Computed values

1. wurtzite AlN, substitutional carbon impurity at the nitrogen site paired with a substitutional silicon impurity at the aluminum site, charge +1, spin 1/2, about Cs symmetry, nucleus: Al with 3 N at 1.86 to 1.87 Å and 1 C at 2.11 Å, 2.11 Å from the atom with the most spin: HSE06 (remark: the isotropic part lacks core polarization) a_iso(²⁷Al) 17.6 MHz, axial part b of the aluminum-27 hyperfine interaction (A∥ = A_iso + 2b) 15.7 MHz